DFT results

DFT-PBEsol predicts that the (100) CsAgF$_3$ surface (I4/mcm, tetragonal) (6.3 Å thick layer) has a work function of 6.25 eV.
DFT-r2SCAN predicts that the (110) TiVC$_2$ surface (P4/mmm, tetragonal) (16.8 Å thick layer) has a work function of 4.11 eV.
DFT-PBEsol gives the (11-20) FeNiCu surface (P3m1, trigonal) (3.7 Å thick layer) a work function of 4.39 eV.
DFT-PBEsol gives the (100) Ta$_2$CN surface (Imm2, orthorhombic) (4.5 Å thick layer) a work function of 4.22 eV.